{"compound": "Cs2F6LiNa3", "space_group": "No. 5", "method": "DFT-HSE06", "electron effective mass [electron masses]": 0.52}
{"compound": "CsBiSTe", "space_group": "R3m", "method": "DFT-PBEsol", "electron effective mass [electron masses]": 0.16}
{"compound": "AlBeInSe4", "space_group": "No. 82", "method": "BEEF-vdW", "electron effective mass [electron masses]": 0.18}
{"compound": "As4MgSn2Zn", "space_group": "No. 7", "method": "PBEsol+U", "remark": "doubtful: the gap is so narrow that the bands may be inverted", "electron effective mass [electron masses]": 0.03}
{"compound": "AgAlS2Se2Zn2", "space_group": "No. 42", "method": "DFT-PBEsol", "electron effective mass [electron masses]": 0.15}
{"compound": "Sr5N2S2", "space_group": "C2/m", "method": "DFT-PBEsol", "electron effective mass [electron masses]": 0.28}
{"compound": "HgI4SnTl2", "space_group": "No. 12", "method": "DFT-r2SCAN", "electron effective mass [electron masses]": 0.32}
{"compound": "Br3CdI3Sn2", "space_group": "No. 8", "method": "r²SCAN+rVV10", "electron effective mass [electron masses]": 0.45}
{"compound": "As4Ge2MgZn", "space_group": "No. 82", "method": "DFT-r2SCAN", "electron effective mass [electron masses]": 0.07}
{"compound": "InO6ScZn3", "space_group": "No. 160", "method": "r²SCAN+rVV10", "electron effective mass [electron masses]": 0.26}
{"compound": "Al5As2P3", "space_group": "No. 160", "method": "DFT (LDA)", "electron effective mass [electron masses]": 0.32}
{"compound": "SrCa2O3", "space_group": "P-3m1", "method": "DFT-r2SCAN", "electron effective mass [electron masses]": 0.55}
{"compound": "AgCd2GaTe4", "space_group": "No. 121", "method": "DFT-r2SCAN", "electron effective mass [electron masses]": 0.09}
{"compound": "KRbSe", "space_group": "F-43m", "method": "PBEsol+D3(BJ)", "electron effective mass [electron masses]": 0.32}
{"compound": "H2K2S", "space_group": "No. 15", "method": "PBEsol+SOC", "electron effective mass [electron masses]": 0.72}
{"compound": "BrIO4Pb2Sb2", "space_group": "No. 6", "method": "DFT (LDA)", "remark": "doubtful: it relaxed to a cell whose proportions differ from the given one's by over 8%", "electron effective mass [electron masses]": 0.85}